Calculated properties

According to DFT (r2SCAN), an interlayer of hydrogen (8.2 atoms/nm²) sandwiched between the Al-terminated and Al2-terminated (110) surfaces of θ-phase CuAl2 (bottom-to-top order, close-packed directions parallel) (remark: an idealized interface) has a shortest H-Al distance of 1.63 Å and a shortest H-Cu distance of 3.16 Å.